crystal  space group  system  functional  remark  result
SmRu2  P63/mmc  (0001) surface, ending in Ru over Sm  DFT-r2SCAN  -  work function 2.85 eV
ZnGaON  Pca2$_1$  $\mathrm{C_{O}}$  r2SCAN with HSE06 band edges  -  unpaired electrons (charge +3) 1; unpaired electrons (charge +1) 3; unpaired electrons (charge 0) 2; unpaired electrons (charge -1) 1; unpaired electrons (charge -2) 0.00
GeSeS  P2$_1$/c  $\mathrm{S_{i}}$  r2SCAN+rVV10 with HSE06 band edges  -  emission width at 300 K (electron capture at charge +1) 0.29 eV
ZnInGaO$_4$  R3m  $\mathrm{V_{Zn}}$  r2SCAN with HSE06 band edges  further charges may be stable  transition level above valence band (+3/+2) 0.72 eV; transition level below conduction band (+3/+2) 2.29 eV; transition level above valence band (-1/-2) 1.78 eV; transition level below conduction band (-1/-2) 1.23 eV